First-principles data

Task: estimate the HSE06-D3(BJ)//r2SCAN+rVV10 with a CCSD(T) cluster correction result for the etch step (*O)3Si(NH2) + HF(g) + H2O(g) → (*O)3SiF + H2O(g) + NH3(g) (HF replacing NH2, with H2O as the proton's relay) on α-cristobalite SiO₂(101) with 4.9 × 10¹⁴ NH₂ cm⁻² (computational cell spanning 1.63 nm² in the surface plane) (remark: r2SCAN+rVV10 missed its lab check on barriers; the surface is metastable, as it has a lower form).
Answer: E_act (adsorbed reactants → TS) 0.92 eV, E(TS) − E(separated reactants) -0.24 eV, energy barrier for the back reaction from the adsorbed product complex 1.27 eV and ΔE_overall (maximum of later-state minus earlier-state energy, incl. desorption) 0.92 eV

Q: What does HSE06-D3(BJ)//r2SCAN+rVV10 with a CCSD(T) cluster correction give for the etch step (*N)SiF3 + H(g) → *N• + SiHF3(g) (H• breaking the last Si-N back bond, from the Si side; once the site has reacted with 2 HF) on (0001)-oriented β-Si₃N₄ capped with F and NH at respective areal densities of 6.0 and 6.0 per nm² (computational cell spanning 1.50 nm² in the surface plane) (remark: this method missed its lab check on barriers; a lower path may exist; semilocal DFT tends to lower or remove radicals' barriers)?
A: The E_act (adsorbed reactants → TS) is 1.17 eV, the E(TS) − E(separated reactants) is 1.15 eV, the energy barrier for the back reaction from the adsorbed product complex is 0.58 eV and the ΔE_overall (maximum of later-state minus earlier-state energy, incl. desorption) is 1.17 eV.

Q: What does HSE06-D3(BJ)//r2SCAN+rVV10 give for the reaction AsH2* → AsH* + H* (decomposition of an adsorbed fragment; the group's H moves to a surface Ge atom that is bonded to its site, and its As atom bonds to a surface Ge atom that is bonded to its site) at neighbouring atoms of two dimers in one row (Ge-AsH2 and Ge-H) on otherwise clean Ge(001)-(2×1) surface (cell cross-section 2.56 nm² parallel to the surface) (remark: r2SCAN+rVV10 missed its lab check on barriers)?
A: The activation energy barrier (Ea) is 0.63 eV and the Ea,rev is 0.82 eV.

Task: estimate the HSE06-D3(BJ)//r2SCAN+rVV10 result for the etch step (*Si)2SiCl2 + Cl(g) → (*Si)SiCl3 + *Si• (Cl• breaking the Si-Si back bond; once the site has reacted with 1 Cl2) on Si(111), with one Cl on each top Si atom (1.15 nm² cell) (remark: this method missed its lab check on barriers; an adsorbed atom starts beneath the surface; includes the strain of a crowded layer; semilocal DFT tends to lower or remove radicals' barriers).
Answer: E(TS) − E(adsorbed state) 0.46 eV